Formula  System  Theory  Remark  Isotropic hyperfine parameter A_iso of ¹⁴N [MHz]  ¹⁴N anisotropic hyperfine constant b (A∥ = a + 2b) [MHz]
aluminum nitride AlN  Zr_Al–v_Al pair, charge 0, spin 1, about Cs symmetry, nucleus: N with 3 Al at 1.87 to 1.89 Å, with the most spin, mean of 2 alike  r2SCAN on HSE06 geometries  in a test radical the isotropic part was over 25% off the all-electron value  25.6  18.6